Computed values

When CaYSe2 in No. 166 is calculated with r²SCAN, the unit-cell edge length a is 4.095 Å and the cell parameter along the c axis is 20.44 Å.
When SrCa2Pt8Pd in No. 12 is calculated with r²SCAN, the unit-cell edge length a is 9.390 Å, the unit cell dimension b is 5.421 Å and the cell parameter along the c axis is 9.323 Å.
In the lab, InSe (phase not stated) shows a density of 5.55 g/cm³. When InSe in No. 166 is calculated with HSE06+D3, the unit-cell edge length a is 4.036 Å, the cell parameter along the c axis is 25.78 Å, the ρ_calc is 5.309 g/cc, the mean NN distance is 2.642 Å and the average distance from Se to its 3 nearest neighbors is 2.642 Å.
When Si substituting for Ge in Cs2GeClBr5 in I4mm (1 in 4) is calculated with r²SCAN, the unit-cell edge length a is 7.582 Å, the cell parameter along the c axis is 10.79 Å, the average bond length at the dopant site (6 nearest neighbors) is 2.393 Å and the relative variation of the volume per atom is -0.408 %.